First-principles data

We ran r²SCAN+rVV10 on NaDySe2 (R-3m) and found that its crystallographic density Dx is 5.70 g cm⁻³ and its energy above the convex hull of competing phases is -150 meV atom⁻¹.

We ran LDA on Pd3Rh3Zr2 (#47) (compare: mixture) and found that its V0 (LDA) is 14.89 A^3/atom, its formation energy in the local density approximation is -0.763 eV atom⁻¹ and its highest LDA on-site magnetic moment is 0.00 μ_B.

We ran r2SCAN on Ge2Y (#63) and found that its crystallographic density Dx is 6.03 g cm⁻³, its energy above the convex hull of competing phases is 33 meV atom⁻¹, its crystal binding energy relative to isolated atoms is 4.61 eV atom⁻¹ and its total DOS at the Fermi energy is 0.43 per eV per atom.

When BeS5Zn4 (#82) is calculated with r2SCAN, the V/N is 18.5 A^3/atom.

We ran r2SCAN on GaSn2Ta5(321) (#140) and found that its E_vac − EF is 4.45 eV.

We ran HSE06+D3 on F2O3Te2 (#2) and found that its total magnetic moment per atom is 0.00 μB per atom.

We ran r²SCAN+rVV10 on NdSe2 (P21/c) and found that its formation energy is -1.92 eV atom⁻¹.

When AgCuGeTe4Zn(110) (#82) is calculated with r²SCAN+rVV10 (remark: perhaps lowered by a distortion), the surface energy per unit area is 0.48 J m⁻².

When As7Bi24RhS48 (#1) is calculated with HSE06, the calculated minimum direct band gap is 1.61 eV.

We ran derived from a search for surface states (r²SCAN) on Be2CdSe3 (#43) (remark: may differ on a face or cut of like energy) and found that its semilocal Eg(surface)/Eg(bulk) is 96 %.

We ran r²SCAN+rVV10 on Ba(BrO3)2·H2O (#15) and found that its V/N is 14.0 A^3/atom.

When Ga12MgY4 (#229) is calculated with r2SCAN, the formation energy is -0.53 eV atom⁻¹.

We ran r²SCAN+rVV10 on Be2EuN2 (#140) and found that its calculated band-gap energy is 0.00 eV.

We ran r2SCAN on CuPt7 (#225) and found that its shear elastic modulus is 76 GPa and its Young's modulus (Y) is 209 GPa.

When the (010) surface of In3AsS3 (Cm) is calculated with r2SCAN (remark: perhaps lowered by a distortion), the surface energy per unit area is 0.53 J m⁻².

When GePtSb (#61) is calculated with r2SCAN, the calculated band-gap energy is 0.15 eV.